DFT results

| Formula | Symmetry | Theory | Remark | E_form [eV per atom] |
|---|---|---|---|---|
| BaPdZn2 | R3m | PBEsol | - | -0.41 |
| NiSn2 | Fm-3m | PBEsol | - | -0.23 |
| Cd4STe3 | R3m | LDA | - | -0.41 |
| Ra3BaO4 | Cmmm | optPBE-vdW | - | -2.63 |
| AgZr6Al | P4/mmm | BEEF-vdW | - | -0.14 |
| W2B3 | Imm2 | r²SCAN-L | - | -0.26 |
| Rb2Ag2SeTe | P-6m2 | PET-MAD-S 1.6 (machine-learned potential) | - | -0.80 |
| Au6LiAg | Cmmm | HSE06 | - | -0.18 |
| Ca2SnSb2 | Immm | r²SCAN+SOC | - | -0.78 |
| SnGe2N4 | Imma | rev-vdW-DF2 | doubtful: it includes the strain energy of another functional's geometry | 0.19 |
| TaIrRhAl | R3m | AM05 | doubtful: it includes the strain energy of another functional's geometry | -0.65 |
| MgZn3STe3 | Amm2 | LAK | doubtful: it includes the strain energy of another functional's geometry | -0.72 |